DFT results

At the r²SCAN+rVV10 level, C6H24Br2N4O2 (P21/c) shows an average C Bader charge of 0.32 e, an average H Bader charge of 0.28 e, an average O Bader charge of -1.26 e, an average N Bader charge of -1.14 e and an average Br Bader charge of -0.74 e. At the r²SCAN level, Be2Ta3B4 (C2/m, monoclinic) shows an average Ta Bader charge of 1.37 e, an average Be Bader charge of 1.41 e and an average B Bader charge of -1.73 e. According to r²SCAN+rVV10, Bi2Rh (P-1, triclinic) has an average Rh Bader charge of -0.60 e and an average Bi Bader charge of 0.30 e. At the r²SCAN level, Zn2Ca4Sr (P21/m, monoclinic) shows an average Sr Bader charge of 1.17 e, an average Ca Bader charge of 1.03 e and an average Zn Bader charge of -2.65 e. At the r²SCAN level, NiPd4Pt (P2/m) shows an average Ni Bader charge of 0.48 e, an average Pd Bader charge of -0.04 e and an average Pt Bader charge of -0.31 e. According to r²SCAN, Au12Ag3Sb (P4/mmm, tetragonal) has an average Ag Bader charge of 0.30 e, an average Au Bader charge of -0.12 e and an average Sb Bader charge of 0.58 e. At the r²SCAN level, La4GeCBi (Cmcm, orthorhombic) shows an average La Bader charge of 1.43 e, an average Ge Bader charge of -2.03 e, an average C Bader charge of -1.94 e and an average Bi Bader charge of -1.76 e. At the r²SCAN+rVV10 level, hoernesite (Mg3(AsO4)2·8H2O) shows an average Mg Bader charge of 1.77 e, an average H Bader charge of 0.64 e, an average As Bader charge of 2.82 e and an average O Bader charge of -1.32 e. At the r²SCAN+rVV10 level, CaSrCs2As2 (P-4m2, tetragonal) shows an average Cs Bader charge of 0.68 e, an average Sr Bader charge of 1.33 e, an average Ca Bader charge of 1.38 e and an average As Bader charge of -2.04 e. At the r²SCAN+rVV10 level, KTlTe (Pnma) shows an average K Bader charge of 0.80 e, an average Tl Bader charge of 0.25 e and an average Te Bader charge of -1.04 e. According to r²SCAN, Na2Si2S5 (Cmcm, orthorhombic) has an average Na Bader charge of 0.88 e, an average Si Bader charge of 2.70 e and an average S Bader charge of -1.43 e. At the r²SCAN level, NpAsP (P4/nmm) shows an average Np Bader charge of 1.66 e, an average As Bader charge of -0.45 e and an average P Bader charge of -1.21 e.